Simulation summary

* AlN(10-10), with one F on each top Al and one H on each top N, recoil ejection of H from the surface, kick along the outward normal to the H atom, which has 1 H-N bond to the surface and lies 0.64 Å below the highest atom, 0.93 nm² cell at 0 K, one trajectory after a recoil of 5.507 eV: r2SCAN molecular dynamics vertical rise Δz of H at 1.79 fs 0.53 Å, vertical rise Δz of H at 4.32 fs 1.05 Å, vertical rise Δz of H at 8.34 fs 1.56 Å, vertical rise Δz of H at 14.13 fs 2.07 Å, vertical rise Δz of H at 21.44 fs 2.57 Å